Compound & Space group & Theory & Lowest optical phonon at the zone centre (negative if imaginary) [cm⁻¹] & Resistivity from phonons at 300 K (in the basal plane) [μΩ cm] & Resistivity from phonons at 300 K (along c) [μΩ cm] & Electron-phonon coupling constant λ & Electrons' mean free path at 300 K [nm] \\
\hline
TiNbSb & I4mm & PBEsol & 173.3 & 28.33 & 21.40 & 0.334 & 6.311 \\